Calculated properties

Nb₂Mn₃Be(112̄3) surface [P6₃/mmc, hexagonal] by r²SCAN -> surface energy 2.5 J m-2
Lu₂Ta₃ReRu₈OsSn₅(011) surface [P1, triclinic] by r²SCAN -> surface energy 2.3 J m-2
Y₃Zr₂N₄(0001) surface [P3̄m1, trigonal] by r2SCAN+rVV10 -> surface energy 1.3 J m-2
Be₃Zn₃P₄(101) surface [Pmm2, orthorhombic] by r²SCAN -> surface energy 0.6 J m-2
CoRhAs(100) surface [Pnma, orthorhombic] by r²SCAN (remark: perhaps lowered by a distortion) -> surface energy 1.1 J m-2
Na₂CdTe₂(101) surface [Ibam, orthorhombic] by r2SCAN+rVV10 -> surface energy 0.4 J m-2
MgTe(011̄4) surface [P3̄m1, trigonal] by r2SCAN+rVV10 -> surface energy 0.1 J m-2
Nb₂Tc(213) surface [I4/mmm, tetragonal] by r²SCAN -> surface energy 3.0 J m-2
barium monoferrite (BaFe₂S₄), (110) face by r²SCAN (remark: perhaps lowered by a distortion) -> surface energy 0.3 J m-2
Mo(N₃)₃(310) surface [Pm3̄m, cubic] by r²SCAN (remark: may be polar) -> surface energy 0.1 J m-2
Cs2MgTe2 [Ibam], (110) surface by r2SCAN+rVV10 -> surface energy 0.2 J m-2
WFe2CoP2 [Pmn21], (110) surface by r²SCAN -> surface energy 2.0 J m-2
BaCaSi(213̄1) surface [P6̄2m, hexagonal] by r²SCAN -> surface energy 0.7 J m-2
CsMgCl₃·6H₂O(201) surface [C2/c, monoclinic] by r²SCAN -> surface energy 0.2 J m-2
MgSnSb2 [I-42d], (112) surface by r2SCAN+rVV10 -> surface energy 0.6 J m-2
MnCo₂As(110) surface [Fm3̄m, cubic] by r²SCAN -> surface energy 1.6 J m-2
Be₂SiC₂(101̄0) surface [P6₃mc, hexagonal] by r²SCAN -> surface energy 2.3 J m-2
K₅NaHg₃PbSn₂(001) surface [C2/m, monoclinic] by r2SCAN+rVV10 -> surface energy 0.1 J m-2
Be₄As₂S(112̄1) surface [P3m1, trigonal] by r2SCAN+rVV10 (remark: may be polar) -> surface energy 0.9 J m-2
Cu₃Sn(150) surface [Cmcm, orthorhombic] by r²SCAN -> surface energy 1.0 J m-2
Be₂Sb₂O₇(101) surface [P1̄, triclinic] by PBEsol -> surface energy 1.0 J m-2
MgAl₂Se₄(100) surface [I4̄, tetragonal] by r2SCAN+rVV10 -> surface energy 0.7 J m-2
Ba2ZnTeO6 [Fm-3m], (311) surface by r2SCAN+rVV10 -> surface energy 1.4 J m-2
Y₃CuTe₅(130) surface [Cmcm, orthorhombic] by r²SCAN -> surface energy 0.4 J m-2